- reaction between surface-bound AlF and H that leaves Al and HF adsorbed on the (100) plane of rhodium: optB88-vdW//rev-vdW-DF2 (remark: the same calculation in rev-vdW-DF2 missed its lab check; no saddle was found on the path; the top lies below the separated reactants or products) proposed-path barrier height with the reactants adsorbed far apart as the zero of energy 2.07 eV